{"compound": "NaAlF4", "space_group": "Cmc21", "method": "r²SCAN+rVV10", "magnetic moment [μB/atom]": 0.00}
{"compound": "KHTe", "space_group": "R3m", "method": "r²SCAN+rVV10", "magnetic moment [μB/atom]": 0.00}